DFT results

Compound  Space group  Method  Interband ε2 (3 eV)  Interband ε2 (5 eV)
PuRh2  Fd-3m, #227  r²SCAN  18  9.1